DFT results

formula, symmetry, system, method, remark, result
NiAu8, I4/mmm, -, WC, -, density of states within about 0.2 eV of the Fermi level 0.387 states/eV per atom
CrGa2Se4, P-3m1, -, r2SCAN meta-GGA, -, density of states within about 0.2 eV of the Fermi level 0.374 states/eV per atom; spin polarisation near the Fermi level 72.00 %; largest spin moment on one atom 3.706 μB
TaRhNi4, "F-43m, No. 216", "+1.5% biaxial strain parallel to (001), zero out-of-plane strain", SCAN+rVV10, -, density of states within about 0.2 eV of the Fermi level 1.063 states/eV per atom
BaTl2As2, "R-3m, No. 166", -, r2SCAN meta-GGA, -, density of states within about 0.2 eV of the Fermi level 0.032 states/eV per atom
ZrNbCB, P4/mmm, -, WC, -, density of states within about 0.2 eV of the Fermi level 0.237 states/eV per atom; mean Fermi velocity 4.270 10⁵ m/s
NbMo2Cu, "P4/mmm, No. 123", -, HISS, -, density of states within about 0.2 eV of the Fermi level 0.552 states/eV per atom; mean Fermi velocity 6.191 10⁵ m/s
LaZn5P, "P4/mmm, No. 123", -, r2SCAN+SOC, -, density of states within about 0.2 eV of the Fermi level 0.561 states/eV per atom
Ta2PdSi2, Immm, -, r2SCAN meta-GGA, -, density of states within about 0.2 eV of the Fermi level 0.261 states/eV per atom
WPt2, I4/mmm, -, DFT-LDA, "doubtful: the average over energy may be far from the value at the Fermi level itself, and can even change the other way", density of states within about 0.2 eV of the Fermi level 0.573 states/eV per atom
RuCuAl4, P3m1, -, HSE06 hybrid DFT, -, density of states within about 0.2 eV of the Fermi level 0.450 states/eV per atom
Y3B2, R-3m, on the lattice of Y3C2, optB88-vdW, -, density of states within about 0.2 eV of the Fermi level 1.165 states/eV per atom
ZnAl5, "P-1, No. 2", -, DFT-LDA, "doubtful: the cells may differ in a second way, such as a distortion that only some of them made, so their differences needn't come from the stated change", density of states within about 0.2 eV of the Fermi level 0.362 states/eV per atom
TiAg, "Pmma, No. 51", (010) plane strained biaxially by +2.4%, HSE06 hybrid DFT, -, "density of states within about 0.2 eV of the Fermi level 0.602 states/eV per atom; spin polarisation near the Fermi level -2.84 %; largest spin moment on one atom 1.299 μB; mean in-plane stress, positive in tension 4.061 GPa"
MnAgGa, "P63/mmc, No. 194", -, MS-PBEl, -, density of states within about 0.2 eV of the Fermi level 0.467 states/eV per atom; spin polarisation near the Fermi level -52.51 %; largest spin moment on one atom 3.756 μB
ZrSi (zirconium monosilicide), "Fm-3m, No. 225", -, r2SCAN meta-GGA, -, "density of states within about 0.2 eV of the Fermi level 0.219 states/eV per atom; mean Fermi velocity 4.657 10⁵ m/s; Drude plasma energy (mean over directions) 2.484 eV; resistivity times mean free path, ρλ (mean over directions) 39.89 10⁻¹⁶ Ω m²; energy relative to the Cmcm structure 230.9 meV/atom"
TiNi2, "Fd-3m, No. 227", "+1.6% strain along [001], no Poisson relaxation", WC, -, density of states within about 0.2 eV of the Fermi level 1.356 states/eV per atom
Ga4AlN2As3, "R3m, No. 160", -, AM05, -, density of states within about 0.2 eV of the Fermi level 0.108 states/eV per atom
VZn3, "P63/mmc, No. 194", -, AM05, -, density of states within about 0.2 eV of the Fermi level 0.653 states/eV per atom; largest spin moment on one atom 0.530 μB
ZrNbAl4, "F-43m, No. 216", -, DFT-LDA, -, density of states within about 0.2 eV of the Fermi level 0.399 states/eV per atom
TiRhPt, P63/mmc, -, HSE06 hybrid DFT, -, density of states within about 0.2 eV of the Fermi level 0.485 states/eV per atom
Hf3C2N, "P-3m1, No. 164", sheared by +1.8% between the [0001] and [1-100] axes, vdW-DF-C09, -, density of states within about 0.2 eV of the Fermi level 0.159 states/eV per atom; energy relative to the unstrained cell 2.626 meV/atom; shear stress 3.864 GPa
Ta2WMoC2, "Pm, No. 6", -, LAK, -, density of states within about 0.2 eV of the Fermi level 0.405 states/eV per atom
Sn2GePb5, "Cmm2, No. 35", (001) plane strained biaxially by +2%, AM05, -, "density of states within about 0.2 eV of the Fermi level 0.233 states/eV per atom; energy relative to the unstrained cell 3.373 meV/atom; mean in-plane stress, positive in tension 0.724 GPa"
Ti3C2, "P-3m1, No. 164", lattice fixed to that of Zr3C2, DFT-LDA, "doubtful: a control may not isolate what it is meant to, or may not be quite as described", density of states within about 0.2 eV of the Fermi level 0.657 states/eV per atom